DFT results

compound  space group  case  functional  result  lab value
NaBaYF6  P3  (11-21) surface  DFT-r2SCAN  surface energy 0.53 J/m2  -
Hf3 N1 Zn1  Cmcm, no. 63  face: (0 1 0)  DFT-r2SCAN  minimum surface energy among terminations of the (010) plane 1.98 J/m2; work function of the most stable (010) termination 4.10 eV  -
SrAu2Ge2  I4/mmm  -  phonons alone in r²SCAN, at 300 K  electron λ_mfp (300 K, r2SCAN) 6.5 nm  -
calcium orthogermanate  Pbam, no. 55  -  r²SCAN+rVV10  theoretical density 4.40 g cm⁻³; decomposition energy ΔEd (compound minus competing phases) 104 meV/atom; E_coh 5.59 eV per atom  Ca2GeO4 (γ, olivine type, Pnma): density = 3.53 g/cm³
B3 zinc oxide  -  nitrogen substituting for oxygen  the study of a defect (r²SCAN, against HSE06's band edges)  E_f(defect) at EF = (EV + EC)/2 for the most favorable chemical potentials 2.37 eV  -
Rh3 Ru4(0001) surface  P63/m, no. 176  -  RPBE  hydrogen adsorption energy calculated with the RPBE functional -0.483 eV  -
Ba3 O7 V2  I4/mmm, no. 139  -  DFT-r2SCAN  theoretical density 6.29 g cm⁻³; decomposition energy ΔEd (compound minus competing phases) 56 meV/atom; E_coh 5.90 eV per atom  -
Cd1 Se4 Zn3  P-43m, no. 215  -  DFT-HSE06  atomic volume 24.5 Å3/atom  -